1. Fe2CoNi3 (Cmmm), (010) surface, 15.7 Å film: r²SCAN mean distance to the nearest neighbour 2.455 Å, distance between the film's outermost nuclei 14.06 Å, shortest distance between two atoms 2.430 Å